Si3H8* → SiH3SiHSiH3* + H* on Si-terminated C54-TiSi2(111) with preadsorbed CH3 at 10.3 nm⁻², in-plane cell area 1.36 nm² by RPBE//rev-vdW-DF2 (remark: the surface itself rearranges; it may split as it lands; the layer has a lower arrangement that the search missed; the layer rearranges into a lower form than its reference; may include a further rebuilding of the surface; the barrier may be too low, as DFT didn't follow the whole path; the reactant is unbound in this method, so this means little) → energy barrier for the surface reaction from the adsorbed initial state 2.16 eV
the reaction NiCl* → Ni* + Cl* on Ni-terminated δ-Ni2Si(100) (axes b < a < c) precovered with 15.3 Si per nm², 1.05 nm² cell by rev-vdW-DF2 (remark: this method missed its lab check on clean surfaces' barriers; a bond is so stretched that an adsorbate may be little more than its pieces; the barrier may be far too high, as the path may not begin at the reactant's lowest pose) → energy barrier for the surface reaction from the adsorbed initial state 0.55 eV
reaction TiCp2* → Ti(cyclo[CCHCHCHCH])(Cp)* + H* on Si-terminated TiSi(210) (axes b < c < a) by optB88-vdW//rev-vdW-DF2 (remark: the same calculation in rev-vdW-DF2 missed its lab check; the surface itself rearranges) → energy barrier for the surface reaction from the adsorbed initial state 0.60 eV
reaction Ni(Me-amd)2* → Ni(CH3NC(CH3)NCH2)(Me-amd)* + H* on Ni/Si-terminated NiSi(111) precovered with 2.6 Si per nm², 1.54 nm² cell, Me-amd: N,N'-dimethylacetamidinate by r2SCAN+rVV10//rev-vdW-DF2 (remark: the same calculation in rev-vdW-DF2 missed its lab check on clean surfaces' barriers; the surface itself rearranges; the saddle has no imaginary mode on a rigid slab; DFT didn't follow the whole path) → energy barrier for the surface reaction from the adsorbed initial state 2.48 eV